Simulation summary

According to r²SCAN, CuAl2-type dimanganese boride has a m_spin(B) of 0.00 Bohr magnetons.